1. F5InZr [P2_1/c]: r²SCAN calculated density 4.71 g/cm^3
2. Cu4GaLa2Sn3 [P-4m2]: r²SCAN calculated density 7.71 g/cm^3
3. Br6Rb2U [Fm-3m]: r2SCAN+U calculated density 4.38 g/cm^3
4. In4Pd3PtSr2 [P-4m2]: r²SCAN calculated density 8.12 g/cm^3
5. BaMg2Zn3 [Cmcm]: r²SCAN (remark: elastically unstable) calculated density 4.46 g/cm^3
6. Co4FePt [P6/mmm]: r²SCAN calculated density 11.3 g/cm^3
7. Cl5Rb2U [Pnma]: r2SCAN+U calculated density 3.97 g/cm^3
8. Au3Ba2Ga4Pt [P-4m2]: r²SCAN calculated density 9.95 g/cm^3
9. InNi4U [F-43m]: r²SCAN calculated density 11.4 g/cm^3
10. Bi2La [Cmcm]: r2SCAN+rVV10 calculated density 9.68 g/cm^3
11. Ba4LaMn3O12 [R-3m]: r2SCAN+U calculated density 5.95 g/cm^3
12. FeGa3Ir4 [P4/mmm]: r²SCAN calculated density 15.6 g/cm^3
13. BaSr10Ca2 [Fmmm]: r²SCAN calculated density 2.41 g/cm^3
14. Eu2SiO4 [Pnma]: r²SCAN calculated density 6.84 g/cm^3 [lab value: Eu2SiO4 (monoclinic, P21/c): density 6.67 g/cm³ (single crystal, 293 K)]
15. Se4Te2W3 [P3m1]: r2SCAN+rVV10 calculated density 9.04 g/cm^3
16. SnSb2F8 [C2/m]: r2SCAN+rVV10 calculated density 4.73 g/cm^3
17. Al2AuPd2 [P4/mbm]: r²SCAN (remark: elastically unstable) calculated density 10.1 g/cm^3
18. Hf4NbZn3 [P4/mmm]: r²SCAN (remark: elastically unstable) calculated density 11.3 g/cm^3
19. La8MgGa2 [Immm]: r²SCAN calculated density 6.09 g/cm^3
20. Ba3Sr6Ca2 [C2/m]: r²SCAN calculated density 2.71 g/cm^3
21. GeLa6Zn [I4/mmm]: r²SCAN (remark: elastically unstable) calculated density 6.61 g/cm^3
22. AsCoGeO6 [C2/c]: r2SCAN+U calculated density 5.83 g/cm^3
23. Zr6RhAu [Pm-3]: r²SCAN (remark: elastically unstable) calculated density 8.61 g/cm^3
24. C14 V2Zr: r²SCAN (remark: elastically unstable) calculated density 6.28 g/cm^3 [lab value: V2Zr (Fd-3m): density 6.4 g/cm³]